Calculated properties

Within LDA, a (010)-oriented surface of yttrium tantalate in P2/c (10.7 Å thick) is found to have an ionization energy of 7.90 eV.
A (100)-oriented surface of Ga3In2P5 in Imm2 (4.0 Å thick) was studied in WC, where its computed smallest direct gap equals 1.889 eV. Experiment gives Ga0.6In0.4P (alloy, F-43m) an optical gap of 1.85 eV (continuous film 3-3.5 nm thick on GaP(111), made by In ion implantation and annealing, optical absorption edge extrapolation).
Within MACE-MPA-0 (machine-learned potential), Cd2HgMgTe4 in I-4 is found to have a shear modulus (Hill average) of 12.66 GPa, a Young's modulus (Hill average) of 33.79 GPa, a highest zone-centre vibration of the computed cell of 220.4 cm⁻¹, an energy of mixing from MgCdTe2 and HgCdTe2 in the I-42d structure of 4.096 meV/atom, a Poisson's ratio (Hill average) of 0.335 and a longitudinal speed of sound in a polycrystal of 3.050 km/s.
A (010)-oriented surface of CuMg2 in Fddd (6.7 Å thick) was studied in LDA, where its work function equals 3.95 eV.
Within LAK, Ti3HfO8 in Immm (remark: doubtful: it includes the strain energy of another functional's geometry) is found to have an energy of mixing from TiO2 and HfO2 in the P42/mnm structure of 16.52 meV/atom.
GeGaSbTe4 in R3m was studied in rev-vdW-DF2, where its computed band gap equals 0.00 eV.
Within PBE, a (110)-oriented film of FeCo (ca. 10 Å thick) is found to have a work function of 4.90 eV.
Within LDA, an Al dopant on a Hf site (Al_{Hf}) (site 1 of 2) in SnHf3O8 in Immm (1 out of 6) (remark: doubtful: it includes the strain energy of another functional's geometry) is found to have a substitution energy of 4.70 eV.